HSE06 predicts that the C-N pair (C_O–N_O) in α-aluminum oxide in R-3c, no. 167 (charge +2, spin 1/2, about C1 symmetry, nucleus: Al with 4 O at 1.78 to 2.06 Å, 1 N at 1.97 Å and 1 C at 2.14 Å, 2.14 Å from the atom with the most spin) (remark: the isotropic part lacks core polarization) has an isotropic ²⁷Al hyperfine coupling a of -5.52 MHz and an axial ²⁷Al hyperfine coupling b (A∥ = a + 2b) of 4.39 MHz.

DD-PBE0 on HSE06 geometries predicts that an O interstitial (O_i) in aluminum nitride (charge -1, spin 1/2, about Cs symmetry, nucleus: Al with 4 N at 1.91 to 1.96 Å and 1 O at 1.95 Å, 1.91 Å from the atom with the most spin, mean of 2 alike) (remark: this charge is never the stable one; the isotropic part lacks core polarization) has an isotropic ²⁷Al hyperfine coupling a of -11.5 MHz and an axial ²⁷Al hyperfine coupling b (A∥ = a + 2b) of 2.37 MHz.